1. Al8SbAs7 (F-43m), interstitial W, an ordered alloy: HSE06 distance from the W atom to its nearest neighbour, Al (charge +2) 2.63 Å, distance from the W atom to its nearest neighbour, Al (charge +1) 2.57 Å, distance from the W atom to its nearest neighbour, Al (charge 0) 2.57 Å
2. grain boundary diffusion of Zn along the Σ5 (210)[001] symmetric tilt grain boundary in fcc Rh: PBEsol (remark: the same calculation in r2SCAN missed its lab check) energy of the substitutional Zn above the most stable state of Zn there 0.00 eV, energy of the pair of substitutional Zn and a vacancy on Rh sites above the most stable state of Zn there 1.17 eV, energy of the Zn interstitial or interstitialcy above the most stable state of Zn there 0.57 eV